Simulation summary

Task: estimate the r2SCAN meta-GGA result for an extra Ca atom in borosilicate glass with four B to 15 Si (charge 0, mean over cells' lowest sites) (remark: this method missed its lab check; the glass is a bond-switching model).
Answer: shortest Ca–X distance (X = any atom) 2.10 Å